Simulation summary

Rh6 Ta1 Ti9 (space group #8) (well-separated dopants) was studied in TM, where its density of states within about 0.4 eV of the Fermi energy equals 0.857 states/eV per atom. Within DFT (r2SCAN), a tin-on-silicon substitution (SnSi) (site 5 of 8) in C2 Ge1 Si4 (space group #8) (1 of 24 replaced) is found to have a unit-cell parameter a of 5.864 Å, a unit-cell parameter b of 3.386 Å, a c-axis lattice parameter of 20.62 Å, an avg. dopant–NN distance (4 neighbors) of 2.452 Å and a per-atom volume change ΔV/V_0 of 1.287 %. Within DFT (r2SCAN), Cu5 Mo1 (110) (space group #123) (slab thickness = 3.6 Å) is found to have a surface energy σ of 1.9 J m⁻². Within DFT (r2SCAN), N4 Ti2 V1 Zr1 (space group #166) is found to have a density of states within about 0.2 eV of the Fermi energy of 0.468 states/eV per atom. Ba1 Ge1 Pd1 Si2 (space group #107) was studied in DFT (LDA) (remark: doubtful: it includes the strain energy of another functional's geometry), where its formation energy per atom equals -0.6 eV/atom. Within BLYP, YCuBi2 (space group P4/nmm) (remark: doubtful: it includes the strain energy of another functional's geometry) is found to have a formation energy per atom of -0.3 eV/atom. A neutral Rh vacancy in ZrRhAl5 (space group P4/mmm) (28-atom cell) was studied in DFT (LDA), where its density of states within about 0.4 eV of the Fermi energy equals 0.349 states/eV per atom. Within DFT-PBEsol, the (100) surface of Co5Pt4 (space group I4/mmm) (7.8 Å film) is found to have a calculated bandgap energy of 0.0 eV. Within DFT-PBEsol, Cd1 S2 Se1 Zn2 (10-10) (space group #186) (slab thickness = 10.3 Å) is found to have an electron affinity χ of 4.1 eV. Within r²SCAN+D3(BJ), the neutral arsenic vacancy (VAs) in As1 Ca1 N1 (space group #11) (48-site supercell, all Δμ = 0 relative to the elemental phases) is found to have an E_f of 3.2 eV. Within DFT (r2SCAN), a lead-on-indium substitution (PbIn) (7-fold site) in Au5 In3 (space group #63) (1 of 12 replaced) (remark: doubtful: it includes the strain energy of another functional's geometry) is found to have a substitution energy E_sub of 0.3 eV. A neutral native calcium interstitial (Ca_{i}) in Ca2 Mn1 O7 V1 (space group #8) (33-site supercell, all Δμ = 0 relative to the elemental phases) was studied in optB88-vdW (remark: doubtful: it includes the strain energy of another functional's geometry), where its E_f equals -3.7 eV. The (11-20) surface of Ba2AuN (space group R3m) (7.9 Å film) was studied in DFT-PBEsol, where its calculated bandgap energy equals 0.7 eV. Within DFT-PBEsol, GdAlO3 perovskite (100) (space group #62) (slab thickness = 5.3 Å) is found to have a surface energy σ of 1.5 J m⁻². Within SG4, Ag1 Au4 Cu3 Sn4 (space group #12) is found to have a density of states within about 0.4 eV of the Fermi energy of 0.311 states/eV per atom. The (11-20) surface of CsBr (space group P63/mmc) (12.4 Å film) was studied in WC (remark: doubtful: it includes the strain energy of another functional's geometry), where its surface energy σ equals 0.2 J m⁻². A platinum-on-nickel substitution (PtNi) in Co1 Cu1 Ni1 Ti1 (space group #47) (1 of 8 replaced) was studied in hybrid DFT (HSE06), where its density of states within about 0.4 eV of the Fermi energy equals 0.221 states/eV per atom. Within vdW-DF3-opt2, a lead-on-silicon substitution (PbSi) in stannite-type Cu2HgSiTe4 (1 of 4 replaced) (remark: doubtful: it includes the strain energy of another functional's geometry) is found to have a substitution energy E_sub of 0.2 eV. Hf2Zr2WC5 (space group R3m) was studied in optB88-vdW, where its density of states within about 0.4 eV of the Fermi energy equals 0.228 states/eV per atom. A zinc-on-magnesium substitution (ZnMg) in Ag1 Mg2 Pt9 (space group #123) (1 of 4 replaced) was studied in DFT (r2SCAN), where its substitution energy E_sub equals 1.1 eV. Within DFT-PBEsol, a lead-on-tin substitution (PbSn) in Au6 Pd1 Sn1 (space group #187) (1 of 6 replaced) is found to have a substitution energy E_sub of 0.7 eV. Within DFT (LDA), Lu substituting for Y in CaY2Al9 (space group R-3m) (1 in 8) is found to have a density of states within about 0.4 eV of the Fermi energy of 0.460 states/eV per atom. Within hybrid DFT (HSE06), a two-dimensional crystal of F1 O3 P1 Sn1 (space group #14) (2-layer-thick film) is found to have a calculated lowest direct bandgap of 4.728 eV. Within rev-vdW-DF2, the neutral silicon vacancy (VSi) (next to 1 Ge, 1 Si and 2 Sn) in Ge3 Si1 Sn3 (space group #8) (42-site supercell, all Δμ = 0 relative to the elemental phases) (remark: doubtful: it includes the strain energy of another functional's geometry) is found to have an E_f of 0.9 eV. Within hybrid DFT (HSE06), Al2 In1 N6 Sc3 (space group #6) is found to have a calculated width of the largest electronic gap close to E_F of 2.337 eV and a calculated energy separation between the highest filled and lowest empty states of 2.337 eV. The (11-20) surface of MoGeO2 (space group R-3m) (5.6 Å film) was studied in BLYP, where its density of states within about 0.2 eV of the Fermi energy equals 0.287 states/eV per atom. Al1 Au14 Mg1 (space group #123) was studied in hybrid DFT (HSE06), where its density of states within about 0.4 eV of the Fermi energy equals 0.266 states/eV per atom. Within MS-B86bl, O3 Sr1 Zr1 (space group #12) is found to have a calculated width of the largest electronic gap close to E_F of 4.378 eV and a calculated energy separation between the highest filled and lowest empty states of 4.378 eV. A two-dimensional crystal of Cd2 H2 O3 (space group #164) (2-layer-thick film) was studied in DFT (LDA), where its electron affinity χ equals 3.2 eV. Ag1 Gd2 Zn1 (110) (space group #123) (slab thickness = 5.1 Å) was studied in DFT (r2SCAN) (remark: doubtful: it includes the strain energy of another functional's geometry), where its surface energy σ equals 1.0 J m⁻². Within DFT (r2SCAN), a silver-on-zinc substitution (AgZn) (next to 4 Ca and 4 La) in Ca1 La2 Zn3 (space group #123) (1 of 12 replaced) is found to have a substitution energy E_sub of 0.0 eV. Within hybrid DFT (HSE06), Be1 Cd1 Se2 (010) (space group #26) (slab thickness = 7.0 Å) is found to have a surface energy σ of 0.4 J m⁻².